Computed values

We ran HSE on V_O near the orthorhombic Hf0.5Zr0.5O2(100)/amorphous Al2O3 interface (3.3 Å into the orthorhombic Hf0.5Zr0.5O2 from interface 1, at a site bonded to 1 Hf + 2 Zr) (remark: one site in one model) and found that its net spin magnetic moment in charge state 0 is 0.00 μB and its closest Hf···Zr approach across the vacancy at charge state 0 is 3.48 Å.